- sodium strontium thorium telluride Na$_{2}$SrThTe$_{4}$ (P2/m), antimony incorporated on the tellurium sublattice (next to 3 Na, 1 Sr and 2 Th), 1 out of 16: r2SCAN net spin moment of the cell 1 μB, largest spin moment on one atom 0.460 μB
- ordered TaWS$_{0.5}$Se$_{3.5}$ (Pm), neutral selenium monovacancy (site 7 of 7), 24-atom supercell: HSE12s density of states within about 0.4 eV of the Fermi level 0.322 states/eV per atom
- Y-Ti-Pt-Al compound Y$_{2}$TiPt$_{3}$Al$_{4}$ (P-4m2), neutral aluminum-on-platinum antisite defect (8-fold site), 30-atom supercell: r2SCAN+SOC density of states within about 0.4 eV of the Fermi level 0.609 states/eV per atom
- WO2 (Fm-3m), (110) surface, 13.8 Å film: r2SCAN work function 4.04 eV [expt.: WO2 (P21/c): work function = 4.95 eV]
- cesium gold arsenide Cs$_{5}$AuAs$_{2}$ (R-3m): r2SCAN volume 40.2 Å³/atom
- calcium yttrium scandium telluride Ca$_{4}$Y$_{3}$ScTe$_{8}$ (R-3m), neutral calcium-on-tellurium antisite defect (next to 3 Ca, 1 Sc and 2 Y), 32-atom supercell: r2SCAN mean outward shift of the defect site's first shell of neighbours 0.219 Å, largest shift of a host atom 0.808 Å
- Ag2GaSnSe4 (I-4), neutral Ag vacancy (site 2 of 2), 40-atom cell, from the pure elements: PBEsol formation energy -0.36 eV
- potassium sodium oxide KNaO (Cmmm): PBEsol energy of mixing from K2O and Na2O in the P42/mnm structure 12.24 meV/atom
- Cu$_{3}$SbTe$_{4}$(010) slab (Pmn2$_{1}$), 14.6 Å slab: LDA density of states within about 0.2 eV of the Fermi level 0.566 states/eV per atom
- strontium palladium silicide Sr$_{3}$Pd$_{7}$Si$_{2}$ (C2/m), neutral strontium self-interstitial, 36-atom supercell: vdW-DF3-opt2 density of states within about 0.4 eV of the Fermi level 0.411 states/eV per atom
- yttrium scandium aluminum nitride YSc$_{2}$Al$_{3}$N$_{6}$ (P-3m1), carbon incorporated on the nitrogen sublattice (next to 6 Al), 1 out of 24: PBEsol+SOC net spin moment of the cell 0.959 μB, largest spin moment on one atom 0.253 μB, largest orbital moment on one atom, in size 0.000 μB
- Co4InO8 (F-43m): HSE06 (remark: doubtful: the run may have ended in a false, metastable or unconverged electronic or spin state) density of states within about 0.4 eV of the Fermi level 0.320 states/eV per atom, spin polarisation near the Fermi level -91.28 %, largest spin moment on one atom 0.151 μB